First-principles data

* monoclinic Ge6TeSe5 [Cm], +1.2% uniaxial strain along [001]: DFT-PBEsol computed smallest direct gap 0.248 eV
* cubic CdMg3O4 [Pm-3m], +2% biaxial strain in the (001) plane: GLLB-SC computed smallest direct gap 4.497 eV